According to DFT-r2SCAN, BaLa2Si6 (space group P6/mmm) has a Si 3p PDOS per atom integrated over occupied states of 2.9 and a centre of gravity of the occupied Si 3p states with respect to the Fermi energy of -3.79 eV.
At the r2SCAN+U level, KCe2Cl6 (space group C2/c) shows a Cl 3p PDOS per atom integrated over occupied states of 5.5 and a Cl 3p-band center vs. VBM (occupied states) of -5.60 eV.
According to DFT-r2SCAN, BaAuSn (space group Imm2) has a Sn 5p PDOS per atom integrated over occupied states of 3.5 and a centre of gravity of the occupied Sn 5p states with respect to the Fermi energy of -2.56 eV.
At the DFT-r2SCAN level, Sc8Ga2Si (space group C2/m) shows a Si 3p PDOS per atom integrated over occupied states of 3.4 and a centre of gravity of the occupied Si 3p states with respect to the Fermi energy of -2.68 eV.
According to DFT-r2SCAN, Hf2Zr (space group I4/mmm) has a Hf 5d PDOS per atom integrated over occupied states of 3.0, a centre of gravity of the occupied Hf 5d states with respect to the Fermi energy of -1.52 eV, a Zr 4d PDOS per atom integrated over occupied states of 3.1 and a centre of gravity of the occupied Zr 4d states with respect to the Fermi energy of -1.39 eV.
According to DFT-r2SCAN, SrIrZnSn2 (space group P4/nmm) has an Ir 5d PDOS per atom integrated over occupied states of 8.3, a centre of gravity of the occupied Ir 5d states with respect to the Fermi energy of -2.44 eV, a Zn 3d PDOS per atom integrated over occupied states of 10, a centre of gravity of the occupied Zn 3d states with respect to the Fermi energy of -7.52 eV, a Sn 5s PDOS per atom integrated over occupied states of 1.5 and a centre of gravity of the occupied Sn 5s states with respect to the Fermi energy of -7.70 eV.
According to DFT-r2SCAN, La8RhIr5 (space group I-4) has a La 5d PDOS per atom integrated over occupied states of 2.1, a centre of gravity of the occupied La 5d states with respect to the Fermi energy of -2.41 eV, a La 4f PDOS per atom integrated over occupied states of 0.2, a centre of gravity of the occupied La 4f states with respect to the Fermi energy of -1.98 eV, a Rh 4d PDOS per atom integrated over occupied states of 8.4 and a centre of gravity of the occupied Rh 4d states with respect to the Fermi energy of -2.10 eV.
At the r2SCAN+rVV10 level, C13H10FNO (space group P-1) shows a N 2p PDOS per atom integrated over occupied states of 3.8, a N 2p-band center vs. VBM (occupied states) of -6.01 eV, a F 2p PDOS per atom integrated over occupied states of 5.3 and a F 2p-band center vs. VBM (occupied states) of -5.99 eV.
According to DFT-r2SCAN, AuSc4Se2S (space group P2/m) has an Au 5d PDOS per atom integrated over occupied states of 9.5, a centre of gravity of the occupied Au 5d states with respect to the Fermi energy of -5.50 eV, a Sc 3d PDOS per atom integrated over occupied states of 1.9, a centre of gravity of the occupied Sc 3d states with respect to the Fermi energy of -2.79 eV, a Se 4p PDOS per atom integrated over occupied states of 4.8 and a centre of gravity of the occupied Se 4p states with respect to the Fermi energy of -4.79 eV.
At the DFT-r2SCAN level, Sc2MgZnGa2 (space group P-6m2) shows a Sc 3d PDOS per atom integrated over occupied states of 2.0, a centre of gravity of the occupied Sc 3d states with respect to the Fermi energy of -1.47 eV, a Zn 3d PDOS per atom integrated over occupied states of 9.9, a centre of gravity of the occupied Zn 3d states with respect to the Fermi energy of -7.44 eV, a Ga 4s PDOS per atom integrated over occupied states of 1.4 and a centre of gravity of the occupied Ga 4s states with respect to the Fermi energy of -6.53 eV.
At the r2SCAN+rVV10 level, TlCeCuSe3 (space group Cmcm) shows a Tl 6s PDOS per atom integrated over occupied states of 1.9, a Tl 6s-band center vs. VBM (occupied states) of -4.40 eV, a Tl 6p PDOS per atom integrated over occupied states of 0.9, a Ce 5d PDOS per atom integrated over occupied states of 2.2, a Ce 4f PDOS per atom integrated over occupied states of 1.1 and a Ce 4f-band center vs. VBM (occupied states) of -0.87 eV.
According to DFT-r2SCAN, YSc4Ga5 (space group P4/mmm) has a Ga 4p PDOS per atom integrated over occupied states of 2.3 and a centre of gravity of the occupied Ga 4p states with respect to the Fermi energy of -2.67 eV.